- Ba1 Mg1 O8 S2 [R-3], at 300 K: r2SCAN frequency below which heat is carried (50%) 57 cm-1, frequency below which heat is carried (90%) 179 cm-1